Computed values

crystal & space group & system & theory & remark & result \\
\hline
antipolar Pbca-HfO₂ with 6.25% of the host cations replaced by yttrium and 1.56% of the oxygen sites left vacant to compensate & - & in-plane lattice fixed to the polar phase's (111) plane at +3% biaxial strain, most stable orientation of this phase, one Hf₃₀Y₂O₆₃ special quasirandom structure & r2SCAN+rVV10 & - & effective coordination number of yttrium 6.9; average bond length of Y 2.315 Å; effective coordination number of hafnium 6.6; average bond length of Hf 2.144 Å; effective coordination number of oxygen 3.4; average bond length of O 2.150 Å \\
TiSi2 & Fddd & Ca on Ti's site & r2SCAN meta-GGA & - & Ca Bader charge 1.14 e; atomic magnetic moment of calcium 0 Bohr magnetons; relaxation volume ΔV_rel 15.6 Å³; shortest Ca-Si interatomic distance 2.68 Å; shortest Ca-Ti interatomic distance 3.22 Å \\
reaction Mo5Si3(s) + Mo(CO)6(g) → 3 SiO2(s) + 6 MoC(s) & - & - & r2SCAN+rVV10//rev-vdW-DF2 & this method missed its lab check, putting depositions too far uphill & electronic contribution to the reaction energy -17.73 eV; Gibbs reaction energy at 200 °C, all gases at 1 bar each -15.66 eV; Gibbs reaction energy at 300 °C, all gases at 1 bar each -15.21 eV; Gibbs reaction energy at 400 °C, all gases at 1 bar each -14.77 eV \\
ZrSiO₄ & I4₁/amd, tetragonal & complex formed by Y substituting for Zr and Y substituting for Zr, charge -1, spin 1/2, about Cs symmetry, nucleus: O with 1 Si at 1.68 Å and 2 Y at 2.34 to 2.47 Å, with the most spin & DD-PBE0 on HSE06 geometries & - & a_iso(¹⁷O) -43.6 MHz; ¹⁷O dipolar hyperfine coupling T (A∥ = a_iso + 2T) -120 MHz; ¹⁷O quadrupolar coupling constant CQ -13.9 MHz; spin density integrated over the atom's Voronoi cell 0.797 electrons \\
amorphous InGaZnO4 with 6.9 OH per nm² & - & loss peak (mostly the antisymmetric deformation of CH3 bonded to C) in the infrared difference spectrum (after less before, reacting groups only, field normal to the surface, 20 cm-1 line width) of the step O-H* + O-ZnEt* → (O)2Zn* + C2H6 (earlier: ZnEt2 binds at O-H and loses Et as C2H6), 1.2 nm² cell & r2SCAN+rVV10 & not checked against measurements; one small patch, and a learned potential made the glass; the product may have lower forms & IIR lost per cell (one line of equal height) 1.5 km/mol \\
baddeleyite-type HfO₂ & - & complex formed by Zr substituting for Hf and C substituting for O, charge +1, spin 1/2, on the O site with 3 Hf at a mean 2.08 Å, about C1 symmetry, nucleus: O with 1 C at 1.45 Å, 2 Hf at 2.21 Å and 1 Zr at 2.22 Å, 1.45 Å from the atom with the most spin & HSE06 hybrid DFT & - & PAW-sphere p spin population of the atom 0.045 electrons \\
beta-Ga₂O₃ & C2/m, monoclinic & Ca substituting for Ga, 6-coordinate Ga site, mean Ga–O bond length 2.00 Å, spin-only moments 1 μB (charge 0) and 0 μB (charge -1) & HSE06 hybrid DFT & such barriers missed their lab check, and real ones can be far lower & classical electron trapping barrier from configuration-coordinate potential energy curves, defect charge 0 before capture 0.76 eV \\
V₂N & P3̄1m, trigonal & Mg impurity, element-rich limits at μi = μi(pure element) or where a vacancy formation energy reaches zero, other compounds neglected & optB86b-vdW on r2SCAN geometries & not checked against measurements & equilibrium activation energy for diffusion by the interstitial mechanism, relative to its most stable site (V-rich limit) 5.76 eV; equilibrium activation energy for diffusion by the interstitial mechanism, relative to its most stable site (N-rich limit) 7.41 eV \\
gas-phase dissociative ionization e⁻ + ScEt2(OH) → ScEt2 + OH⁺ + 2 e⁻ & - & - & B2GP-PLYP-D3(BJ)//ωB97X-D3(BJ) & not checked against measurements & thermodynamic threshold (T = 0 K) 18.66 eV \\
Ir(111) surface with a 1/4 ML (2×2) oxygen overlayer in fcc hollow sites & - & Cl atom (bonded to 2 Ir of the surface) of reacted SiMe2Cl2 (split into C2H6ClSi (on Ir and O) and Cl (on Ir)), areal coverage of 0.98 per square nanometer & PBEsol ΔSCF on r2SCAN+rVV10 geometries & its lab check passed, but had no case like this; other products may be lower & EB(Cl 2p3/2) (EF = 0, calibrated to one experimental line) 198.29 eV \\
gaseous InCl(NH2)2 & - & name: diamidochloroindium & binary-encounter-Bethe (BEB) theory on Hartree-Fock orbitals with an ωB97M-V threshold & this method missed its lab check & maximum total electron ionization cross section σ_max 11.9 Å² \\
amorphous In-Zn oxide (In:Zn = 1:3) & - & O atom (bonded to 3 Zn; to 4 Zn without the defect; 1.65 Å from the defect) at interstitial H (charge +1; as a hydroxyl; nearest metals Zn at 2.4 Å, Zn at 2.5 Å, In at 2.6 Å, In at 2.9 Å and Zn at 2.9 Å) & r2SCAN meta-GGA & such values missed their lab check; a learned potential made the glass; includes a lasting rearrangement of the glass & ¹⁷O C_Q 3.68 MHz; η (EFG) 0.08 \\